Calculated properties

Task: estimate the PET-OMat-S (machine-learned potential) result for MgLa₃N [Pmmm] (biaxially strained by -1% in the (010) plane).
Answer: cell volume per atom 27 Å3/atom

Q: What does r²SCAN give for MnCo₄Pt [P2/m] (uniaxially strained by +4.5% along [100], zero transverse strain)?
A: The magnetic moment is 1.9 μB/atom.

Q: What does GGA-PBEsol give for Nb3Zn2 [I4/mmm]?
A: The bulk elastic modulus is 140 GPa.

Q: What does DD-r2SCANH give for Rb₃NbO₄ [I-42m] (biaxially strained by +3% in the (100) plane)?
A: The calculated min. direct gap is 6.712 eV.

Q: What does r²SCAN give for GaBP₂ [P-4m2]?
A: The polycrystalline transverse sound velocity is 4.907 km/s and the Debye temperature ΘD from the average sound velocity is 644.5 K.

Q: What does r²SCAN give for EuNi4Sb2 [I4/mcm]?
A: The DOS within ~0.4 eV of EF is 1.447 states/eV per atom, the DOS spin polarization near EF is 56.65 %, the largest atomic spin magnetic moment is 6.846 μ_B and the structural energy difference relative to the R-3m form is -1.75 meV per atom.

Q: What does r²SCAN give for LiTiZr₂O₆ [I4/m]?
A: The cell volume per atom is 10 Å3/atom.

Q: What does MS2 give for Cs₂SnF₆ [Fm-3m]?
A: The calculated bandgap energy is 6.4 eV.